compound, system, theory, remark, result
"InGaZnO₄ (amorphous, quench rate = 3 K/ps)", "Zn atom (bonded to 4 O; 2.54 Å from the defect) at an O vacancy (charge +2; the missing O was bonded to 1 In, 1 Ga and 2 Zn; nearest metals Ga at 1.9 Å, In at 2.1 Å, Zn at 2.5 Å, Zn at 2.5 Å and In at 3.7 Å)", LAK on r²SCAN geometries, such values missed their lab check; a learned potential made the glass, quadrupole coupling C_Q of ⁶⁷Zn 43.2 MHz
amorphous In-Ga-Zn oxide (In:Ga:Zn = 1:1:2), "Zn atom (bonded to 4 O at 1.91 to 2.07 Å), defect-free, quenched sample 2", HSE06 on r²SCAN geometries, such values missed their lab check; a learned potential made the glass, quadrupole coupling C_Q of ⁶⁷Zn 21.7 MHz
amorphous In-Ga-Zn oxide (In:Ga:Zn = 1:3:2), "Zn atom (bonded to 4 O at 1.89 to 2.02 Å), defect-free, quenched sample 4", LAK on r²SCAN geometries, such values missed their lab check; a learned potential made the glass, quadrupole coupling C_Q of ⁶⁷Zn -23.9 MHz
amorphous In-Ga-Zn oxide (In:Ga:Zn = 1:3:6), "Zn atom (bonded to 4 O; 3.70 Å from the defect) at an O vacancy holding one H (charge +1; as H on metal; the missing O was bonded to 2 Ga and 2 Zn; nearest metals Ga at 1.9 Å, Zn at 2.1 Å, Zn at 2.5 Å, Ga at 3.0 Å and Zn at 3.1 Å)", r2SCAN, such values missed their lab check; a learned potential made the glass, quadrupole coupling C_Q of ⁶⁷Zn -12.2 MHz; field-gradient asymmetry η 0.69
a-InZnO (In:Zn = 1:3), "Zn atom (bonded to 4 O at 1.94 to 2.03 Å) (the lower in coupling of 2 such), pristine, quenched model 1", r2SCAN, such values missed their lab check; a learned potential made the glass, quadrupole coupling C_Q of ⁶⁷Zn -15.4 MHz; field-gradient asymmetry η 0.50
amorphous 1:1:4 indium-gallium-zinc oxide, "Zn atom (bonded to 4 O at 1.90 to 2.03 Å) (the lower in coupling of 2 such), pristine, quenched model 3", r²SCAN with semicore states, "such values missed their lab check; a learned potential made the glass; the sign means little, as η is near 1", quadrupole coupling C_Q of ⁶⁷Zn -20.3 MHz
amorphous In-Ga-Zn oxide (In:Ga:Zn = 2:1:1), "Zn atom (bonded to 4 O; 3.27 Å from the defect) at interstitial H (charge -1; as a hydroxyl; nearest metals Ga at 2.4 Å, In at 2.7 Å, In at 2.9 Å, Zn at 2.9 Å and In at 3.1 Å)", LAK on r²SCAN geometries, "such values missed their lab check; a learned potential made the glass; the structure isn't a minimum in HSE06; it may ionize in a larger cell; metals trap two of the electrons, and in HSE06 such forms are almost never as stable as charge +1; includes a lasting rearrangement of the glass", quadrupole coupling C_Q of ⁶⁷Zn 25.2 MHz
amorphous In-Zn oxide (In:Zn = 1:2), "Zn atom (bonded to 4 O; 3.30 Å from the defect) at an O vacancy (charge 0; the missing O was bonded to 2 In and 3 Zn; nearest metals Zn at 2.0 Å, In at 2.0 Å, Zn at 2.1 Å, In at 2.2 Å and Zn at 2.5 Å)", HSE06 on r²SCAN geometries, such values missed their lab check; a learned potential made the glass; it may ionize in a larger cell, quadrupole coupling C_Q of ⁶⁷Zn -22.6 MHz
a-InZnO (In:Zn = 1:5), "Zn atom (bonded to 4 O; 3.94 Å from the defect) at an O vacancy holding one H (charge +1; as H on metal; the missing O was bonded to 3 In; nearest metals In at 2.1 Å, In at 2.2 Å, In at 2.9 Å, In at 3.5 Å and Zn at 3.6 Å)", HSE06 on r²SCAN geometries, such values missed their lab check; a learned potential made the glass, quadrupole coupling C_Q of ⁶⁷Zn -17.3 MHz
a-GaZnO (Ga:Zn = 1:2), "Zn atom (bonded to 4 O; 3.41 Å from the defect) at an O vacancy holding two H (charge 0; as two H on metals; the missing O was bonded to 1 Ga and 3 Zn; nearest metals Zn at 1.6 Å, Ga at 1.9 Å, Zn at 1.9 Å, Zn at 3.0 Å and Zn at 3.2 Å)", r2SCAN, such values missed their lab check; a learned potential made the glass, quadrupole coupling C_Q of ⁶⁷Zn 32.2 MHz; field-gradient asymmetry η 0.57
amorphous 4:2:3 indium-gallium-zinc oxide, "Zn atom (bonded to 5 O; 3.89 Å from the defect) at an O vacancy holding two H (charge 0; as two H on metals; the missing O was bonded to 3 In; nearest metals In at 2.0 Å, In at 2.2 Å, In at 2.3 Å, Ga at 3.0 Å and Zn at 3.1 Å)", LAK on r²SCAN geometries, such values missed their lab check; a learned potential made the glass, quadrupole coupling C_Q of ⁶⁷Zn -14.6 MHz